DFT results

Cd2Zn2PbGeO8 (space group Pmm2) by PBEsol+U (remark: doubtful: it includes the strain energy of another functional's geometry) -> mixing energy relative to CdZnPbO$_{4}$ and CdZnGeO$_{4}$ in the Pmma structure 17.09 meV atom⁻¹